rVV10 gives the neutral Te vacancy (site 3 of 5) in Zr$_2$Pd$_3$Te$_{10}$ [P-1] (30-atom host supercell, chemical potentials taken from the elemental phases) a defect formation energy of 0.23 eV.
r2SCAN predicts that neutral antisite Ni on the Si sublattice in Sc$_3$NiGa$_3$Si$_2$ [P31m] (27-atom host supercell, chemical potentials taken from the elemental phases) has a defect formation energy of -0.35 eV.
optB88-vdW gives a neutral Zr vacancy (site 1 of 4) in Zr8C4O [P-4m2] (26-atom cell, from the pure elements) (remark: doubtful: it includes the strain energy of another functional's geometry) a defect formation energy of 4.25 eV.
PBEsol predicts that the neutral Sn vacancy in a sheet of Sn$_2$PtS$_6$ (27-atom host supercell, chemical potentials taken from the elemental phases) has a defect formation energy of 4.72 eV.
LDA predicts that neutral antisite In on the Sb sublattice (site 2 of 2) in ordered InAs$_{0.25}$Sb$_{0.75}$ [I-42m] (32-atom host supercell, chemical potentials taken from the elemental phases) (remark: doubtful: it includes the strain energy of another functional's geometry) has a defect formation energy of 0.95 eV.
r2SCAN predicts that the neutral N vacancy (next to 2 In, 2 Sc and 2 Y) in ordered YSc$_{2.5}$In$_{0.5}$N$_4$ [P4/mmm] (32-atom host supercell, chemical potentials taken from the elemental phases) has a defect formation energy of 2.44 eV.
r2SCAN+SOC predicts that a neutral Ba self-interstitial in BaAlGe [P6$_3$/mmc] (48-atom host supercell, chemical potentials taken from the elemental phases) (remark: doubtful: it includes the strain energy of another functional's geometry) has a defect formation energy of 1.98 eV.
PBEsol predicts that a neutral Rb interstitial in RbHS [R3m] (36-atom cell, from the pure elements) has a defect formation energy of 1.45 eV.